UCu2Sn (P63/mmc): calculated and measured properties

Band gap. Calculations give 0.00 eV with PBE. Experiment gives 0 eV (ZrPt2Al type, a metal, no gap).

Density. Calculations give 10.59 g/cm³ with PBE. Measurements give 10.72 g/cm³ (hexagonal).